BEEF-vdW run on Pd2Au16In9 [I4mm], close pair (remark: doubtful: it includes the strain energy of another functional's geometry) finished: defect–defect interaction energy (negative if attractive) = -0.044 eV
GFN1-xTB (tight binding) run on triclinic Ga₁₃Si₂Al₅B₅As₂₅ [P1], distant pair (remark: doubtful: this method may have relaxed the cell to another structure than the given one) finished: defect–defect interaction energy (negative if attractive) = -0.220 eV
r²SCAN run on Pt3Cu16Au2Zn3 [P1], middle pair (remark: doubtful: the reference from which the result counts may be unsound) finished: defect–defect interaction energy (negative if attractive) = -0.113 eV
HSE06 run on orthorhombic Au₄MgIn₇ [Immm], near configuration (remark: doubtful: it includes the strain energy of another functional's geometry) finished: defect–defect interaction energy (negative if attractive) = 0.093 eV
r2SCAN+D4 run on Si35C33O2 [P1], middle pair (remark: doubtful: the cell isn't fully relaxed) finished: defect–defect interaction energy (negative if attractive) = 0.093 eV
r2SCAN-L run on monoclinic Rh₁₅Ir₂Pt₁₉ [Cm], pair in the middle configuration (remark: doubtful: it includes the strain energy of another functional's geometry) finished: defect–defect interaction energy (negative if attractive) = 0.000 eV
r²SCAN run on rhombohedral Zr₆V₅BiC₂ [R3m], pair in the middle configuration (remark: doubtful: the reference from which the result counts may be unsound) finished: defect–defect interaction energy (negative if attractive) = 0.053 eV
PBEsol run on orthorhombic Sr₈Cu₇Pd [Amm2], near configuration (remark: doubtful) finished: defect–defect interaction energy (negative if attractive) = 0.179 eV
r²SCAN run on monoclinic HfMo₁₁Ge₄ [C2], pair in the middle configuration (remark: doubtful) finished: defect–defect interaction energy (negative if attractive) = 0.200 eV
r2SCAN0+SOC run on monoclinic LuIn₈As₉ [Cm], near configuration (remark: doubtful: it includes the strain energy of another functional's geometry) finished: defect–defect interaction energy (negative if attractive) = -0.038 eV
HSE06 run on monoclinic Cs₆Na₂Pb₇Sb [Cm], pair in the middle configuration (remark: doubtful: it includes the strain energy of another functional's geometry) finished: defect–defect interaction energy (negative if attractive) = -0.377 eV
MACE-MPA-0 (machine-learned potential) run on orthorhombic Ta₇GeCo₄ [Immm], near configuration finished: defect–defect interaction energy (negative if attractive) = 0.138 eV